With r²SCAN+rVV10 with HSE06 band edges, we obtain for As at the Cd position in wurtzite cadmium monosulfide in #186 (remark: a charge may not be stable) a highest stable charge of 3 e.
Calculations on the reaction C4H12NOSi* + H* → C4H13NOSi at a full inhibitor layer of bis(dimethylamino)dimethylsilane (bound by SiMe2(NMe2)2 + H* → SiC4H12N* + C2H7N; 2.0 per nm²) on β-Si3N4(0001) with 6.0 OH and 6.0 NH per nm² (1.50 nm² cell) with optB88-vdW//r²SCAN+rVV10 (remark: r2SCAN+rVV10 missed its lab check on layers' densities and losses; the product isn't quite the equation's; the slab has a lower form) yield a reaction energy (to the separated products) of 4.48 eV.
With r²SCAN-D4/SMD//B3LYP-D4, we obtain for In-O bond breaking by F⁻(aq) in In2O3 modeled as an In(OH)F(H2O)-OIn(OH)2(H2O) cluster (3 further explicit waters, etchant at 1 mol/L, a path on which the metal first binds the new group) (remark: this method missed its lab check; rough, as its top isn't a saddle; the metal has fewer neighbors than in many solids, so may react far more easily than its film; the metal may hold too few waters; ωB97M-V's barriers on metals are below measured ones; forms with a further bridge, which can be much lower, were left out) a Gibbs energy barrier at 25 °C (largest rise from the reactants or any minimum reached first) of 35.4 kJ/mol and a log10 of the Eyring rate per bond in s⁻¹ (25 °C, 1 mol/L of etchant) of 6.6.
With PBEsol ΔSCF on r²SCAN+rVV10 geometries, we obtain for an F atom (bonded to Ta, and to Rh of the surface; one of 2 alike) of intact adsorbed TaF5 on clean Rh(111) (coverage 1.01 per nm²) (remark: not checked against measurements) a core-level F 1s binding-energy shift (relative to F bonded to Ta in gaseous TaF5, 1.84 Å from its heavy neighbour, after adding the adsorbate-free surface's work function) of -4.08 eV.